Simulation summary

r2SCAN+SOC run on Au5Cu2 (C2/c), (110) surface, 8.9 Å film (remark: doubtful) finished: near-Fermi-level density of states (DOS, window half-width ≈ 0.2 eV) = 0.267 states/eV per atom